Calculated properties

Formula, Space group, System, Theory, Remark, Result
TlLaInCuCl₆, R3, -, DFT-PBEsol, -, directionally averaged hole effective mass (harmonic mean) 1.764 m_0; optical transition energy (median) 5.843 eV
Pt₂Ag₅(100) slab, C2/m, 8.9-Å-thick slab, MACE-MPA-0 (machine-learned potential), -, surface energy γ 1.4 J/m²
PtAuCuIn, I-4m2, -, DFT-PBEsol, -, volume per atom 16 Å³/atom
Zn₂Al₇(10-10) slab, P-31m, 12.7-Å-thick slab, r2SCAN+D3(BJ), -, electron work function 4.2 eV
K₈CoCuP₄, P2/m, -, DFT-PBEsol, doubtful, mean density of states in a window of roughly ±0.4 eV centred on E_F 0.533 states/eV per atom; spin polarization around the Fermi energy 15.45 %
MgZrRhZn(110) slab, F-43m, 6.8-Å-thick slab, DFT (r2SCAN), -, surface energy γ 1.5 J/m²
HfCu₄Al, F-43m, "Ni incorporated on the Cu sublattice (Ni_Cu), sublattice concentration 1/16", hybrid DFT (HSE06), -, energy of substitution -0.8 eV
ZrS2, Fd-3m, "(001) surface, 10.3 Å film", hybrid DFT (HSE06), -, calculated lowest direct bandgap 1.532 eV
Fe₄Co₂SiGe, P-4m2, -, DFT-PBEsol, -, mean density of states in a window of roughly ±0.4 eV centred on E_F 0.614 states/eV per atom; spin polarization around the Fermi energy 4.59 %; maximum spin magnetic moment on a single atom 2.677 Bohr magnetons; ΔE_mix vs. F-43m Fe₂CoGe and F-43m Fe₂CoSi 2.237 meV atom⁻¹
TiCoSi, P-62m, -, DFT-PBEsol, -, lattice parameter along the a axis 5.956 Å; unit cell dimension c 3.681 Å
Zn₂GeSiN₄, I-4, "In incorporated on the Ge sublattice (In_Ge), sublattice concentration 1/4", TASK, -, cell spin magnetic moment 0.996 Bohr magnetons; maximum spin magnetic moment on a single atom 0.132 Bohr magnetons
CaSc₂Pt₃, P4/mmm, -, PET-MAD-S 1.6 (machine-learned potential), without LO-TO splitting, highest-frequency Γ mode without LO–TO splitting 262 1/cm